First-principles data

* Cd5SeTe4 (space group Cm), neutral Te vacancy (site 3 of 4), 30-atom cell: r²SCAN mean outward shift of the defect site's first shell of neighbours -0.419 Å, largest shift of a host atom 0.865 Å
* NbP (space group I4_1md), P_{Nb}[0] defect, 36-atom cell: GGA-PBE mean outward shift of the defect site's first shell of neighbours 0.011 Å, largest shift of a host atom 0.060 Å
* MoAl5 (space group R-3c), Va_{Al}[0] defect (next to 9 Al and 3 Mo), 48-atom cell: r²SCAN mean outward shift of the defect site's first shell of neighbours -0.043 Å, largest shift of a host atom 0.124 Å
* Sn2S2TeSe (space group P3m1), Va_{Se}[0] defect (site 2 of 2), 36-atom cell: PBE+D3(BJ) mean outward shift of the defect site's first shell of neighbours 0.069 Å, largest shift of a host atom 0.564 Å
* TiGa3N4 (space group Pm-3m), Va_{N}[0] defect (next to 4 Ga and 2 Ti), 32-atom cell: GGA-PBE mean outward shift of the defect site's first shell of neighbours -0.119 Å, largest shift of a host atom 0.283 Å
* LaY3P4 (space group I4/mmm), La_{Y}[0] defect (site 1 of 2), 32-atom cell: GGA-PBE mean outward shift of the defect site's first shell of neighbours 0.062 Å, largest shift of a host atom 0.075 Å
* La3CuGeSe7 (space group P6_3), Cu_{Se}[0] defect (site 1 of 3), 24-atom cell: GGA-PBE mean outward shift of the defect site's first shell of neighbours -0.492 Å, largest shift of a host atom 0.492 Å
* Cd4Se3S (space group Pm-3m), Se_{S}[0] defect, 32-atom cell: r²SCAN mean outward shift of the defect site's first shell of neighbours 0.058 Å, largest shift of a host atom 0.058 Å
* Hf3ZrMo8 (space group R3m), Va_{Hf}[0] defect (next to 3 Hf, 12 Mo and 1 Zr), 36-atom cell: GGA-PBEsol mean outward shift of the defect site's first shell of neighbours -0.012 Å, largest shift of a host atom 0.018 Å
* RbKBrI (space group P4/mmm), neutral I vacancy, 32-atom cell: GGA-PBE mean outward shift of the defect site's first shell of neighbours -0.060 Å, largest shift of a host atom 0.114 Å
* Sr5Si3 (space group I4/mcm), Va_{Si}[0] defect (9-fold site), 32-atom cell: GGA-PBEsol mean outward shift of the defect site's first shell of neighbours -0.166 Å, largest shift of a host atom 0.198 Å
* Sc3InN4 (space group Pm-3m), neutral In vacancy, 32-atom cell: LDA mean outward shift of the defect site's first shell of neighbours 0.066 Å, largest shift of a host atom 0.066 Å
* Ge3As4 (space group P-43m), Ge_{As}[0] defect, 28-atom cell: GGA-PBE mean outward shift of the defect site's first shell of neighbours -0.044 Å, largest shift of a host atom 0.050 Å
* InGaAl4N6 (space group P3m1), In_{Al}[0] defect (site 1 of 4), 36-atom cell: GGA-PBEsol mean outward shift of the defect site's first shell of neighbours 0.200 Å, largest shift of a host atom 0.207 Å
* Hf2TiVO8 (space group Pm), neutral O vacancy (site 6 of 8), 24-atom cell: GGA-PBE mean outward shift of the defect site's first shell of neighbours -0.130 Å, largest shift of a host atom 0.358 Å
* TaWMo2Se8 (space group Pmm2), neutral Se vacancy (next to 2 Mo and 1 Ta), 24-atom cell: PBE+D3(BJ) mean outward shift of the defect site's first shell of neighbours -0.103 Å, largest shift of a host atom 0.150 Å